Q: What does CCSD(T)//ωB97X-D3(BJ) give for the gas-phase dissociative ionization e⁻ + SiH(OEt) → SiH + OEt⁺ (rearranged) + 2 e⁻ (remark: not checked against measurements)?
A: The thermochemical threshold at 0 K is 11.00 eV.

Task: estimate the B2GP-PLYP-D3(BJ)//ωB97X-D3(BJ) result for the gas-phase dissociative ionization e⁻ + HfCl3(NiPr2) → HfCl2(NiPr2) + Cl⁺ + 2 e⁻ (remark: not checked against measurements).
Answer: thermochemical threshold at 0 K 18.33 eV

Task: estimate the ωB97M-V//ωB97X-D3(BJ) result for the gas-phase dissociative ionization e⁻ + CuH(vtms) → Cu(vtms) + H⁺ + 2 e⁻ (vtms: vinyltrimethylsilane) (remark: not checked against measurements).
Answer: thermochemical threshold at 0 K 17.02 eV

Q: What does PBE0-D3(BJ)//ωB97X-D3(BJ) give for the gas-phase dissociative ionization e⁻ + Ga(SMe)3 → Ga(SMe)2 + SMe⁺ + 2 e⁻ (remark: not checked against measurements)?
A: The thermochemical threshold at 0 K is 12.39 eV.

Q: What does CCSD(T)//ωB97X-D3(BJ) give for the gas-phase dissociative electron attachment e⁻ + SeEtCl → SeCl + C2H5⁻ (remark: not checked against measurements)?
A: The thermochemical threshold at 0 K is 2.84 eV.

Task: estimate the B2GP-PLYP-D3(BJ)//ωB97X-D3(BJ) result for the gas-phase dissociative ionization e⁻ + n-C5H12 → CH3CH2CHCH2CH3 + H⁺ + 2 e⁻ (parent molecule: pentane) (remark: this method's mean absolute error is over its lab check's limit).
Answer: thermochemical threshold at 0 K 17.66 eV

Task: estimate the ωB97M-V//ωB97X-D3(BJ) result for dissociative electron capture by gaseous SiF$_{3}$Cl to give SiF$_{3}$⁻ and atomic chlorine (remark: not checked against measurements).
Answer: thermochemical threshold at 0 K 2.56 eV

Task: estimate the CCSD(T)//ωB97X-D3(BJ) result for dissociative electron capture by gaseous MoF$_{3}$Cl to give MoF$_{2}$Cl⁻ and atomic fluorine (remark: not checked against measurements).
Answer: thermochemical threshold at 0 K 2.77 eV